Computed values

With PBEsol, we obtain for Cd substituting for Al in AlGa3As4 (space group Pm-3m) (1 in 4) a mean density of states in a window of roughly ±0.4 eV centred on E_F of 0.490 states/eV per atom.
With PBE+D3(BJ), we obtain for As substituting for S (next to 3 V) in MoVS4 (space group P-6m2) (6.25% As) a mean density of states in a window of roughly ±0.4 eV centred on E_F of 0.376 states/eV per atom, a spin polarization around the Fermi energy of -6.49 %, a net magnetic moment of the simulation cell (spin only) of 2.876 Bohr magnetons and a largest single-site spin moment (m_max) of 0.651 Bohr magnetons.
With LDA, we obtain for a neutral W vacancy in TaWS4 (space group P-6m2) (24-atom cell) a mean density of states in a window of roughly ±0.4 eV centred on E_F of 0.650 states/eV per atom.
Calculations on a neutral Ge monovacancy (next to 4 Ge) in trigonal SnGe4C (space group P3m1) (24-atom cell) with PBE yield a mean density of states in a window of roughly ±0.4 eV centred on E_F of 0.317 states/eV per atom.